Computed values

Compound & Case & Method & Remark & Energy relative to the same capacitor with a polar film [meV per formula unit] & Part of the energy relative to the polar capacitor that comes from the two interfaces and the field [J/m²] \\
\hline
(001)-oriented m-Hf0.5Zr0.5O2 (P21/c) between two tungsten (110) electrodes shorted to each other & 8 cation planes thick, ordered alloy, clamped to the polar phase's lattice, twofold axis a along the polar phase's long axis, bcc W strained to fit the film, abrupt single-domain model & LDA on r²SCAN+rVV10 geometries & not checked against measurements & 2 & 0.42 \\
(001)-oriented m-Hf0.5Zr0.5O2 (P21/c) between two ruthenium (0001) electrodes shorted to each other & 8 cation planes thick, ordered alloy, clamped to the polar phase's lattice, twofold axis a along the polar phase's long axis, hcp Ru strained to fit the film, abrupt single-domain model & PBEsol on r²SCAN+rVV10 geometries & not checked against measurements; the electrode is strained by up to 5.9% & -36 & 0.13 \\
a shorted capacitor of monoclinic (P21/c) HfO2 (001) between W(110) electrodes & 8 cation planes thick, clamped to the polar phase's lattice, twofold axis a along the polar phase's long axis, bcc W strained to fit the film, abrupt single-domain model & LDA on r²SCAN+rVV10 geometries & not checked against measurements & 0 & 0.44 \\
short-circuited metal-insulator-metal stack of Mo(110), tetragonal P42/nmc Hf0.5Zr0.5O2(100) and Mo(110) & 8 cation planes thick, ordered alloy, clamped to the polar phase's lattice, pseudocubic indices, fourfold axis in the plane along the polar phase's long axis, bcc Mo strained to fit the film, abrupt single-domain model & RPBE on r²SCAN+rVV10 geometries & not checked against measurements & 61 & -0.03 \\